First-principles data

Mg3Hf2Zr4In3 (P-1) | vdW-DF3-opt1 | theoretical E_gap: 0.00 eV
Ca6Se3O2 (C2/m), -1% biaxial strain parallel to (001) | evGW@r2SCAN | theoretical E_gap: 1.57 eV
Zr3Mo2 (R-3m) | HSE06 hybrid DFT | theoretical E_gap: 0.00 eV
PdNb2S4Se2 (C2/m), +1% uniaxial strain along [010], other dimensions held | HSE06+D3(BJ) | theoretical E_gap: 0.00 eV